Simulation summary

Calculations on a carbon interstitial defect in hexagonal TaN in P-6m2 (another low site, C takes a site of N and pushes that atom out, C next to 1 N, host N displaced off the lattice sites, 0.61 Å from the nearest ideal N site) with r²SCAN+rVV10 on rescaled r²SCAN geometries (remark: not checked against measurements) yield a relative energy (above r2SCAN's most stable site, which has C next to 1 N, host N displaced off the lattice sites; without zero-point energy) of 0.00 eV.
Calculations on a hydrogen interstitial defect in cubic TiN in Fm-3m (alternative low-energy site, H coordinated by 1 N, 1.00 Å from the nearest ideal N position) with PBEsol on rescaled r²SCAN geometries (remark: not checked against measurements) yield an E − E<sub>ref</sub> (no ZPE, ref. = most stable site in r2SCAN, with H adjacent to 4 Ti + 4 N) of 0.09 eV.
Calculations on a hydrogen interstitial defect in hexagonal AlV<sub>2</sub>C in P6<sub>3</sub>/mmc (another low-lying interstitial site, hydrogen adjacent to 3 aluminum and 2 vanadium atoms, 1.67 Å from the nearest aluminum position in the perfect crystal) with PBEsol on rescaled r²SCAN geometries (remark: not checked against measurements) yield a relative energy (above r2SCAN's most stable site, which has H next to 3 V and 3 Al and 1 C; without zero-point energy) of 0.30 eV.
With RPBE on rescaled r²SCAN geometries, we obtain for a carbon interstitial defect in tetragonal Ti<sub>2</sub>N in P4<sub>2</sub>/mnm (another low-energy configuration, substitutional C on the N sublattice with the ejected N left off-lattice, C with 6 Ti and 1 N neighbors and 0.13 Å from the closest N site of the perfect crystal) (remark: not checked against measurements; the lowest interstitial has a host atom off its site, which may take a high barrier to reach) a relative energy (above r2SCAN's most stable site, which has C next to 6 Ti, host N displaced off the lattice sites; without zero-point energy) of 0.05 eV.